Computed values

crystal  space group  system  functional  remark  result  experiment
Ga<sub>2</sub>In<sub>4</sub>P<sub>3</sub>As<sub>3</sub>  No. 8  -  PET-MAD-S 1.6 (machine-learned potential)  -  volume 25.1 Å³/atom  -
Sn<sub>8</sub>AgPd  No. 21  -  TPSS  -  density of states within about 0.2 eV of the Fermi level 0.387 states/eV per atom  -
Al<sub>2</sub>Ni  No. 139  -  DFT (LDA)  -  volume 12.8 Å³/atom  -
TlScTe<sub>2</sub>  No. 140  -  DFT-PBEsol  -  electron effective mass 0.45 m_e  -
Co<sub>6</sub>LiN<sub>4</sub>  No. 187  -  MACE-MPA-0 (machine-learned potential)  doubtful: it relaxed to a cell whose proportions differ from the given one's by over 8%; without LO-TO splitting  highest zone-center phonon 358 cm-1  -
GaS  -  sheet  LDA (VWN)  -  calculated band gap 2.46 eV  -
ordered Si<sub>0.5</sub>Ge<sub>0.5</sub>  No. 166  -  HSE06@PBE  -  calculated band gap 0.97 eV  Si0.5Ge0.5 (alloy, amorphous): optical gap = 1.45 eV (film, hydrogenated a-Si,Ge:H, about 50 at.% Ge, glow discharge, Tauc plot)
ordered In<sub>0.2</sub>Al<sub>0.8</sub>N  No. 166  under biaxial strain of -0.75% in the (0001) plane  SevenNet-l3i5 (machine-learned potential)  -  volume 9.2 Å³/atom  -